AsAu8Ba2Bi3 (space group Pm) was studied in GGA-PBEsol, where its mean distance from the As site to its 10 nearest neighbours equals 3.023 Å.
Within GGA-PBEsol, Al4IrNi2Pt (space group I4mm) (+3% uniaxial deformation along [110]) is found to have a volume of 13 Å³ per atom.
Within r2SCAN meta-GGA, C3N4Zr7 (space group R-3m) (-1% uniaxial deformation along [11-20]) is found to have a mean transverse strain of 0.215 %.
C6FeMnN6Rb2 (space group Fm-3m) (-0.5% uniaxial deformation along [111]) was studied in PET-OMat-S (machine-learned potential), where its volume equals 16 Å³ per atom.
LiNbO3-type O3PbZn was studied in r2SCANh, where its calculated band gap equals 1.1 eV.
F4Tl2Zn (space group I4/mmm) (under biaxial strain of -2% in the (001) plane) was studied in HSE06+BSE, where its median energy of the optical transitions equals 6.485 eV.
Hf2ReS5Te (space group Cm) was studied in rev-vdW-DF2, where its volume equals 21 Å³ per atom.
Within PET-OMat-S (machine-learned potential), O3SrZr (space group Pnma) (under biaxial strain of +1% in the (100) plane) is found to have an energy relative to the unstrained cell of 2.428 meV/atom and a mean in-plane stress, positive in tension of 2.708 GPa.
Within vdW-DF3-opt1, PdTa (space group P4/nmm) is found to have a density of states within about 0.2 eV of the Fermi level of 0.579 states/eV per atom, a mean Fermi velocity of 4.389 10⁵ m/s, a shear modulus (Hill average) of 63.81 GPa, a Young's modulus (Hill average) of 174.8 GPa, an elastic constant C11 of 263.1 GPa and an elastic constant C12 of 237.8 GPa.
L12 Fe3Ga (+1% uniaxial deformation along [110]) was studied in HSE06 hybrid DFT, where its calculated band gap equals 0.0 eV.
Within PBEsol+DMFT, Te4V2Zr (space group C2/m) (with the lattice vectors of TiV2Te4) is found to have a largest lasting moment of a d shell in the paramagnet of 1.965 μB and a largest instantaneous moment of a d shell of 2.554 μB.
Within DFT-LDA, Y2OsPt3Si4 (space group P-4m2) is found to have a density of states within about 0.2 eV of the Fermi level of 0.327 states/eV per atom.
Al3CoCu3 (space group R3m) was studied in GGA-PBEsol, where its formation energy equals -0.1 eV per atom.
Within r2SCAN+rVV10, Br2PdS6 (space group P-1) (-0.5% uniaxial deformation along [001]) is found to have a hole mass (harmonic mean over directions) of 1.278 m_e, an energy relative to the unstrained cell of 0.044 meV/atom and a uniaxial stress, positive in tension of -0.096 GPa.
AgAlCuInTe4 (space group I-4) was studied in MACE-MPA-0 (machine-learned potential), where its formation energy equals -0.3 eV per atom.
C2H6Zn (space group P21/c) was studied in r2SCAN+D3(BJ), where its formation energy equals -0.1 eV per atom.
Within optB88-vdW, Ba4Bi3LiO12 (space group Im-3m) (+2% [111] uniaxial strain, lateral dimensions fixed) is found to have a calculated band gap of 0.6 eV.
Within GLLB-SC, CaFMgP (space group P4/nmm) is found to have a calculated band gap of 3.3 eV.
Within r2SCAN meta-GGA, PbLa2O4 (space group Cmcm) is found to have a formation energy of -2.9 eV per atom.
Within GGA-PBEsol, CaPtSb2 (space group P4/nmm) is found to have a formation energy of -0.7 eV per atom.
NbSe (space group P63/mmc) (with the lattice vectors of NbS) was studied in GGA-PBEsol, where its bulk modulus equals 294 GPa.
Within DFT-LDA, ordered Ga0.8Al0.2As (space group I-4) (ε_biax = +1.5% in the (001) plane, all other strains zero) is found to have a hole mass (harmonic mean over directions) of 0.087 m_e, an energy relative to the unstrained cell of 5.095 meV/atom and a mean in-plane stress, positive in tension of 2.382 GPa.
Within HSE03+SOC, Sc6AlGaO (space group P42/mmc) (remark: doubtful: it includes the strain energy of another functional's geometry) is found to have an energy relative to the F-43m order of 0.181 meV/atom.
AgAuIn4Yb2 (space group Amm2) (+1.5% uniaxial deformation along [010]) was studied in rMS-RPBEl (remark: doubtful), where its density of states within about 0.2 eV of the Fermi level equals 0.325 states/eV per atom.